DFT results

formula & space group & theory & remark & formation energy from the elements [eV/atom] \\
\hline
TaHfAl4C5 & R3m, #160 & revTPSS & doubtful: it includes the strain energy of another functional's geometry & -0.45 \\
Sn4PbTe5 & I4/mmm, #139 & r2SCAN+rVV10 & doubtful: it includes the strain energy of another functional's geometry & -0.32 \\